[DD-PBE0 on HSE06 geometries] GaN, Ge_Ga–Nᵢ pair, charge +1, spin 1/2, about C1 symmetry, nucleus: Ga with 4 N at 1.93 to 1.95 Å, 4.54 Å from the atom with the most spin: nuclear quadrupole coupling constant (NQCC) of gallium-69 = -5.05 MHz, spin density integrated over the atom's Voronoi cell = 0.004 electrons
[DD-PBE0 on HSE06 geometries] β-Ga2O3 in C2/m, S on O's site, charge +3, spin 1/2, on the O site with 3 Ga at a mean 1.91 Å, about C1 symmetry, nucleus: Ga with 3 O at 1.78 to 1.81 Å and 1 S at 2.36 Å, 2.36 Å from the atom with the most spin (remark: this charge is never the stable one): nuclear quadrupole coupling constant (NQCC) of gallium-69 = 63.6 MHz, spin density integrated over the atom's Voronoi cell = -0.001 electrons